{"formula": "(010)-oriented MnSnSb2O8 surface", "sg": "Cmmm", "case": "film thickness 3.4 Å", "xc": "HSE06 hybrid DFT", "remark": "not the ground state", "ionization energy [eV]": 6.31}
{"formula": "GaB5P6", "sg": "P1", "case": "Hg dopant on a B site (Hg_{B}) (site 3 of 5), substitution level 1/10", "xc": "r2SCAN meta-GGA", "substitution energy [eV]": 3.44}
{"formula": "Ti3SnC", "sg": "Pm-3m", "xc": "vdW-DF-cx", "volume [Å³ per atom]": 15.0}
{"formula": "Au2Cu3", "sg": "R-3m", "case": "neutral Cu monovacancy (V_{Cu}), 35 atoms per supercell", "xc": "DFT (PBEsol)", "density of states within about 0.4 eV of the Fermi level [states/eV per atom]": 0.301}
{"formula": "Ti2IrPtCu2Al2", "sg": "P-4m2", "xc": "r2SCAN meta-GGA", "lattice constant a [Å]": 4.309, "lattice constant c [Å]": 6.073}
{"formula": "(110)-oriented CoAgCu4 surface", "sg": "P4mm", "case": "film thickness 7.3 Å", "xc": "r2SCAN+rVV10", "density of states within about 0.2 eV of the Fermi level [states/eV per atom]": 0.417, "largest spin moment on one atom [μB]": 2.012}
{"formula": "Zr4InC2Se", "sg": "P-6m2", "case": "Sn dopant on a Zr site (Sn_{Zr}) (site 2 of 2), substitution level 1/16", "xc": "DFT (PBEsol)", "density of states within about 0.4 eV of the Fermi level [states/eV per atom]": 0.303}
{"formula": "Ga6Al9As2P10Sb3", "sg": "P1", "case": "long dopant–dopant distance", "xc": "r2SCAN meta-GGA", "remark": "doubtful: the reference from which the result counts may be unsound", "interaction energy of the pair (negative for attraction) [eV]": 0.023}
{"formula": "Fe2Co4PdPt5", "sg": "Cm", "xc": "EAM (force field)", "elastic Debye temperature [K]": 288.2}
{"formula": "ZrRhSb", "sg": "F-43m", "case": "Pb substituting for Sb, 25% Pb", "xc": "r2SCAN meta-GGA", "lattice constant a [Å]": 6.328, "mean distance from the doped site to its 4 nearest neighbours [Å]": 2.795, "change in volume per atom [%]": 1.427}
{"formula": "Ti6PdBi", "sg": "Pm-3", "case": "Pb dopant on a Bi site (Pb_{Bi}), substitution level 1/4", "xc": "r2SCAN+SOC", "substitution energy [eV]": 0.01}
{"formula": "AgIn2SbTe2", "sg": "Cmc21", "xc": "r2SCAN meta-GGA", "volume [Å³ per atom]": 34.9}
{"formula": "Sc3BiS6", "sg": "P21/m", "xc": "DFT-LDA", "theoretical band gap [eV]": 1.32}
{"formula": "(110)-oriented L21 ThAu2In surface", "case": "film thickness 12.5 Å", "xc": "HSE06 hybrid DFT", "work function [eV]": 4.03}
{"formula": "(110)-oriented AuCu2Zn surface", "sg": "Pmm2", "case": "film thickness 10.8 Å", "xc": "HSE12s", "density of states within about 0.2 eV of the Fermi level [states/eV per atom]": 0.279}
{"formula": "Mn4SnO8", "sg": "C2/m", "xc": "PBEsol+DMFT", "remark": "not the ground state", "largest lasting moment of a d shell in the paramagnet [μB]": 3.910, "largest instantaneous moment of a d shell [μB]": 3.991}